First-principles data

Crystal, Space group, Functional, Result, experiment
LaSbSe, I4/mmm, r2SCAN+rVV10, ρ_calc 6.73 g cm⁻³; E_compound − E_competing phases 20 meV per atom; cohesive energy per atom 5.00 eV atom⁻¹; density of states at the Fermi level 0.09 per eV per atom, -
NiAs-type CoSb, P63/mmc, r²SCAN, ρ_calc 9.08 g cm⁻³, "density = 8.8 g/cm³ (hexagonal, 298 K)"